First-principles data

* pristine amorphous HfO₂, reaction Ru(tmm)(CO)3 → Ru(tmm)(CO)2* + CO (Ru(tmm)(CO)3 = tricarbonyl(trimethylenemethane)ruthenium), 1.19 nm² periodic slab, gas held at 10 Pa: transition-state theory on optB88-vdW//r2SCAN+rVV10 (remark: not checked against measurements; one patch of a glass that a learned potential made) EA (Arrhenius) for volatile product desorption at 250 °C 0.23 eV, base-10 logarithm of the product desorption rate constant in s⁻¹ at 250 °C 12.8